Simulation summary

ωB97X-D3(BJ) predicts that gaseous allyl (name: allyl radical) has a zero-point vibrational energy of 1.809 eV, a lowest harmonic vibrational wavenumber of 432 cm⁻¹ and a highest harmonic vibrational frequency of 3268 cm⁻¹.